First-principles data

Crystal & System & Method & Zero point energy (ZPE) [eV] \\
\hline
gaseous Co(MeCp)2⁻ & triplet, anion of: bis(methylcyclopentadienyl)cobalt & ωB97X-D3(BJ) & 5.974 \\